Simulation summary

| Compound | Space group | System | Theory | Remark | Result | measured |
|---|---|---|---|---|---|---|
| Ge2 N4 Si1 | Cc, No. 9 | neutral Ge vacancy (site 1 of 2), 28-atom cell, μ_i = μ_i(pure element) | PBEsol | - | E_f 8.52 eV | - |
| KTiSn2O6 | Amm2 | - | PBEsol | - | cell volume per atom 19.4 A^3/atom | - |
| Al1 In1 N2 | P3m1, No. 156 | neutral N vacancy (next to 4 In), supercell of 32 atoms | PBE | doubtful: the moment doesn't fit the electron count, so bands are partly filled on this k-mesh | total magnetization of the cell 0.562 μB; maximum spin magnetic moment on a single atom 0.135 μB | - |
| magnesium dicarbide (MgC2) | I4/mmm, No. 139 | - | SCAN | doubtful: it includes the strain energy of another functional's geometry | E_form 0.28 eV/atom | MgC2 (P42/mnm): formation enthalpy 20 kcal/mol (298 K) |